Calculated properties

Compound, Symmetry, Case, Method, Remark, Result
Ta4Pt5Ge5, P1, "Si substituting for Ge (9-fold site), 1 in 10", AM05, doubtful: it includes the strain energy of another functional's geometry, substitutional energy -0.3 eV
GaPtS, P2_1, -, DFT-PBEsol, -, polycrystalline shear modulus in the Voigt-Reuss-Hill approximation 64.56 GPa; E_Hill 166.8 GPa; ν_H 0.292; v_L (polycrystal) 4.760 km/s; shear sound speed (polycrystalline) 2.581 km/s
NiV2Se6, C2/m, "sheet, 2 layers", r²SCAN+rVV10, -, density of states N(E) averaged over approximately E_F ± 0.2 eV 0.291 states/eV per atom
Al3CuTi4(11-20), R3m, 5.7 Å film, DFT-HSE06, doubtful: it includes the strain energy of another functional's geometry, γ_surf 1.6 J m⁻²
A15 AuTa3, Pm-3n, "ruthenium replacing gold, 1 in 8", optB88-vdW, doubtful: it includes the strain energy of another functional's geometry, substitutional energy -1.0 eV
Sr3MgV2O9, P-3m1, "Si substituting for V, 1 in 6", r²SCAN+rVV10, doubtful: it includes the strain energy of another functional's geometry, substitutional energy 1.4 eV
VTiO4(010), P2_1/m, 11.0 Å film, HISS, -, ionization potential (IP) 7.4 eV
L10 CuAu, P4/mmm, "tungsten replacing gold, 1 in 16", optPBE-vdW, -, density of states N(E) averaged over approximately E_F ± 0.4 eV 0.371 states/eV per atom
AlAg7, C2/m, "neutral silver vacancy (next to 10 Ag and 2 Al), 32-atom cell, Ag-rich", BEEF-vdW, doubtful: it includes the strain energy of another functional's geometry, formation enthalpy 0.5 eV
CaTiF6, -, "(001) film, about 8 Å thick, with Br for the outermost F", rev-vdW-DF2, -, ionization potential (IP) 7.6 eV
CuIr4La2As3, P-4m2, "neutral antisite arsenic on the iridium sublattice (site 2 of 3), 40-atom cell, from the pure elements", DFT-PBEsol, -, formation enthalpy 1.3 eV
TaHf2TiSe8, C2/m, "antimony replacing selenium (next to 1 Hf and 2 Ta), 1 in 24", HSE06+D3(BJ), doubtful: it includes the strain energy of another functional's geometry, substitutional energy 1.9 eV
InNi2La, P6_3/mmc, -, PET-OMat-S (machine-learned potential), -, formation enthalpy -0.4 eV/atom
MgAgCu2, I4/mmm, "(100) surface, 9.6 Å film", r²SCAN+SOC, "doubtful: the k-mesh, or the interpolation on it, may be too coarse", work function 3.9 eV
ZrS2I2, P-1, "neutral S vacancy (site 1 of 2), 30-atom cell", DFT (LDA), -, theoretical largest spacing between adjacent energy levels near the Fermi level 1.088 eV; theoretical highest occupied to lowest unoccupied eigenvalue gap 1.088 eV
SmNi2Sb2, P4/nmm, "(100) surface, 4.4 Å film", PBEsol+DMFT, not the ground state, largest lasting magnetic moment of any d shell in the paramagnetic regime 0.086 μB; largest instantaneous d-shell magnetic moment 0.990 μB; quasiparticle mass enhancement 1/Z 1.250